[DFT-PBEsol] lead zirconate (PbZrO3) (No. 99), (001) biaxial strain, ε = +0.75%: E_strained − E_unstrained = 1.041 meV/atom, average in-plane stress (tensile positive) = 1.661 GPa
[DFT (LDA)] 3R-molybdenum disulfide, +2.25% biaxial strain in (0001), no Poisson relaxation: E_strained − E_unstrained = 14.80 meV/atom, average in-plane stress (tensile positive) = 6.347 GPa
[GFN1-xTB (tight binding)] Ga2Al4PAs5 (No. 156), shear strain of +1.2% between the [0001] and [1-100] directions: E_strained − E_unstrained = 0.244 meV/atom, shear stress τ = 0.292 GPa
[GFN1-xTB (tight binding)] CoNiSi4 (No. 166), +1.5% uniaxial strain parallel to [0001]: E_strained − E_unstrained = 1.297 meV/atom, stress along the uniaxial loading direction (positive for tension) = 1.789 GPa
[PBE+D3(BJ)] InTaCl8 (No. 3), (010) biaxial strain, ε = -0.75%: E_strained − E_unstrained = 0.295 meV/atom, average in-plane stress (tensile positive) = -0.148 GPa
[DFT (LDA)] MoSSe (No. 187), shear strain of +5.4% between the [1-100] and [11-20] directions: E_strained − E_unstrained = 13.91 meV/atom, shear stress τ = 4.466 GPa
[CHGNet 0.3.0 (machine-learned potential)] lanthanum cobaltite (LaCoO3) (No. 74), (010) biaxial strain, ε = -3%: E_strained − E_unstrained = 10.10 meV/atom, average in-plane stress (tensile positive) = -4.544 GPa
[PET-OMat-S+D3(BJ) (machine-learned potential)] demicheleite-(Cl) (bismuth sulfochloride) (No. 62), (001) biaxial strain, ε = +3%: E_strained − E_unstrained = 4.434 meV/atom, average in-plane stress (tensile positive) = 0.923 GPa
[MACE-MPA-0 (machine-learned potential)] Zn2Sc2O5 (P63/mmc), -1.5% biaxial strain in the (11-20) plane: E_strained − E_unstrained = 3.321 meV/atom, average in-plane stress (tensile positive) = -2.819 GPa
[PET-OMAD-S (machine-learned potential)] ordered Sn0.2Ge0.8Se0.2Te0.8 (No. 8), (010) biaxial strain, ε = -1%: E_strained − E_unstrained = 1.281 meV/atom, average in-plane stress (tensile positive) = -0.803 GPa
[PET-OMat-S+D3(BJ) (machine-learned potential)] ordered Mg0.5Zn0.5O (No. 156), (0001) biaxial strain, ε = +2.4%: E_strained − E_unstrained = 7.110 meV/atom, average in-plane stress (tensile positive) = 3.739 GPa
[MACE-MPA-0 (machine-learned potential)] MnCo (No. 166), -1% uniaxial strain parallel to [11-20]: E_strained − E_unstrained = 0.906 meV/atom, stress along the uniaxial loading direction (positive for tension) = -2.767 GPa
[PET-OMat-S (machine-learned potential)] Nb2Co2CuAg (No. 51), shear strain of +3% between the [100] and [010] directions: E_strained − E_unstrained = 2.735 meV/atom, shear stress τ = 2.018 GPa
[MACE-MPA-0 (machine-learned potential)] B1 lithium fluoride, +1% uniaxial strain parallel to [001]: E_strained − E_unstrained = 0.239 meV/atom, stress along the uniaxial loading direction (positive for tension) = 0.875 GPa
[r2SCAN+D3(BJ)] wurtzite aluminum antimonide, -2.25% uniaxial strain parallel to [0001]: E_strained − E_unstrained = 5.499 meV/atom, stress along the uniaxial loading direction (positive for tension) = -2.592 GPa
[non-SCC DFTB (tight binding)] orthorhombic tridymite (SiO2) (C2221), -2.4% uniaxial strain along [100]: E_strained − E_unstrained = 1.162 meV/atom, stress along the uniaxial loading direction (positive for tension) = -1.125 GPa
[PBE+D3(BJ)] β-rhenium tetrachloride, +1% uniaxial strain parallel to [001]: E_strained − E_unstrained = 0.024 meV/atom, stress along the uniaxial loading direction (positive for tension) = 0.166 GPa
[PBE+D3(BJ)] ordered In0.75Al0.25Sb0.75As0.25 (No. 6), uniaxial strain ∥ [010]: +3.6%, transverse dimensions constant: E_strained − E_unstrained = 9.104 meV/atom, stress along the uniaxial loading direction (positive for tension) = 2.471 GPa
[optB88-vdW] LaRu4P12 (Im-3), -0.5% biaxial strain in the (001) plane: E_strained − E_unstrained = 0.793 meV/atom, average in-plane stress (tensile positive) = -1.635 GPa
[PET-OMAD-S (machine-learned potential)] Pb3GeSn2 (No. 44), shear strain of +1.5% between the [100] and [010] directions: E_strained − E_unstrained = 0.219 meV/atom, shear stress τ = 0.132 GPa
[DFT-r2SCAN] Pd3IrPt2Ge3 (No. 6), (010) biaxial strain, ε = -3% (remark: doubtful): E_strained − E_unstrained = 19.83 meV/atom
[PET-OMAD-S (machine-learned potential)] wurtzite indium antimonide (No. 186), -1.5% uniaxial strain parallel to [1-100]: E_strained − E_unstrained = 1.200 meV/atom, stress along the uniaxial loading direction (positive for tension) = -0.726 GPa
[SevenNet-0 (machine-learned potential)] LaAlSi (No. 109), (001) biaxial strain, ε = -1.2%: E_strained − E_unstrained = 2.218 meV/atom, average in-plane stress (tensile positive) = -1.284 GPa
[MEAM (force field)] NiPt (No. 166), (0001) biaxial strain, ε = +2%: E_strained − E_unstrained = 11.47 meV/atom, average in-plane stress (tensile positive) = 6.607 GPa